Computed values

Compound, Space group, System, Method, Remark, Result
amorphous In-Ga-Zn oxide (In:Ga:Zn = 2:1:2), -, "Ga atom (bonded to 4 O; 2.72 Å from the defect) at interstitial H (charge -1; as a hydroxyl; nearest metals In at 2.6 Å, In at 2.7 Å, Ga at 2.7 Å, In at 2.8 Å and In at 3.0 Å)", LAK on r²SCAN geometries, "such values missed their lab check; a learned potential made the glass; it may ionize in a larger cell; metals trap two of the electrons, and in HSE06 such forms are almost never as stable as charge +1; includes a lasting rearrangement of the glass", nuclear quadrupole coupling constant C_Q of ⁷¹Ga 32.7 MHz
B-decorated Σ13 [001](320) symmetrical tilt boundary in fcc copper, -, 1.45 solute atoms per nm², RPBE, the same calculation in r2SCAN missed its lab check, "minimum segregation energy over all sites, relative to the most stable bulk Cu site (negative if bound) -1.25 eV"
cubic diamond (carbon), -, "Be–vacancy pair, charge -2, spin 1, about C3v symmetry, nucleus: Be with 3 C at 1.73 Å, part of the defect, 2.32 Å from the atom with the most spin", HSE06 hybrid DFT, -, spin-up minus spin-down p occupation in the atom's PAW sphere -0.027 electrons
"adsorbed atomic H on Al/Rh-terminated, (110)-oriented RhAl predosed with F to a coverage of 11.9 × 10¹⁴ atoms/cm²", -, 1.01 nm² cell, rev-vdW-DF2, the surface itself rearranges; an adsorbed state may be short-lived; the layer has a lower arrangement that the search missed; may include a further rebuilding of the surface, "d_min(H–Rh), adsorbate H to surface Rh 1.81 Å"
GaN(0001) (initially 0.75 ML OH + 0.25 ML H2O filling the Ga top sites) with 5.7 Cl atoms per nm² in place of OH, -, "removal of one surface atom as GaCl3(g), 1.05 nm² cell", rev-vdW-DF2//r²SCAN+rVV10, "not checked against measurements; a rebuilt layer, which a real surface needn't reach; an upper bound; the polar slab has an unscreened field; the starting surface has a lower form", "removal energy at the easiest site found, with any ligands taken from the surface 5.30 eV"
monoclinic zirconium dioxide, P21/c, "complex of a Mg substitutional on Zr and a Cl substitutional on O, charge 0, spin 1/2, on the O site with 3 Zr at a mean 2.09 Å, about C1 symmetry", r²SCAN on HSE06 geometries, this charge is never the stable one, sum of Cl atomic spin populations 0.11 electrons; sum of Mg atomic spin populations 0.00 electrons; sum of O atomic spin populations 0.91 electrons; sum of Zr atomic spin populations -0.02 electrons
sinoite (disilicon dinitride oxide), -, "complex of a N antisite on the O site and a C substitutional on N, charge +1, spin 1/2, about C1 symmetry, nucleus: N with 1 C at 1.48 Å and 2 Si at 1.71 to 1.87 Å, part of the defect and with the most spin", r²SCAN on HSE06 geometries, in a test radical the isotropic part was over 25% off the all-electron value, ¹⁴N isotropic hyperfine coupling constant 29.8 MHz; dipolar hyperfine coupling T of ¹⁴N (A∥ = A_iso + 2T) 22.7 MHz
polar orthorhombic (Pca21) HfO2 with Ca on 6.25% of the cation sites and compensating vacancies on 3.12% of the O sites, -, "(111) film at +2% biaxial strain, one quasi-random Hf30Ca2O62 cell, uniform polarization reversal with oxygen crossing the cation planes, through Pbcm", HSE06 on r²SCAN+rVV10 geometries, -, calculated band gap E_g (at the transition state) 4.98 eV